Simulation summary

| compound | space group | theory | result |
|---|---|---|---|
| monoclinic SrCa₂Sn₄ | C2/c, #15 | r²SCAN | bulk resistivity times mean free path along the axis where the product is largest 138 ×10⁻¹⁶ Ω m² |
| monoclinic C₁₅H₁₂ClN₃O₄ | Cc, #9 | r2SCAN+SOC | valence-band spin splitting 0.00 meV; conduction-band spin splitting Δc 0.00 meV |